DFT results

Compound	Symmetry	System	Theory	Remark	Result
monoclinic Mo3Al8	C2/m	neutral molybdenum vacancy (V_Mo) (11-fold site), periodic cell with 33 atoms	DFT-LDA	-	mean density of states in a window of roughly ±0.4 eV centred on EF 0.288 states/eV per atom
rhombohedral ZrTa4C5	R-3m	carbon-site boron (B_C) (site 3 of 3), doped with 20% boron	GGA-PBEsol	-	mean density of states in a window of roughly ±0.4 eV centred on EF 0.300 states/eV per atom
monoclinic NbMoS4	C2/m	-	GGA-PBE	doubtful	mean density of states in a window of roughly ±0.4 eV centred on EF 0.450 states/eV per atom
tetragonal TiHfCN	I-4m2	-	GGA-PBEsol	-	mean density of states in a window of roughly ±0.4 eV centred on EF 0.280 states/eV per atom
monoclinic Hf2Ti4C3N3	Cm	titanium-site iron (Fe_Ti) (site 1 of 4), doped with 12.5% iron	DFT-LDA	-	mean density of states in a window of roughly ±0.4 eV centred on EF 0.360 states/eV per atom
L12 La3In	-	-	r²SCAN	-	mean density of states in a window of roughly ±0.4 eV centred on EF 1.192 states/eV per atom
tetragonal TiNbW2Al12	I4/mmm	-	GGA-PBEsol	-	mean density of states in a window of roughly ±0.4 eV centred on EF 0.325 states/eV per atom; isotropic shear modulus μ (Hill approximation) 98.60 GPa; polycrystalline Young's modulus (Hill) 239.0 GPa; highest Γ-point phonon frequency of the simulation cell 408.8 cm-1; TiWAl6–NbWAl6 mixing energy (P4/mmm endmembers as reference) -4.683 meV per atom
Zr6CN5	P-3m1	S substituting for N (site 2 of 3), 20% S	AM05	-	mean density of states in a window of roughly ±0.4 eV centred on EF 0.349 states/eV per atom